{"formula": "gas-phase dissociative electron attachment e⁻ + BH2(NEtMe) → BH2 + NEtMe⁻", "xc": "CCSD(T)//ωB97X-D3(BJ)", "remark": "not checked against measurements", "0 K thermochemical limit for the reaction [eV]": 5.01}
{"formula": "gas-phase electron-impact dissociative ionization e + ZrCl4(PH3) → ZrCl4⁺ + PH3 + 2e", "xc": "r2SCAN-D4//ωB97X-D3(BJ)", "remark": "not checked against measurements", "0 K thermochemical limit for the reaction [eV]": 11.46}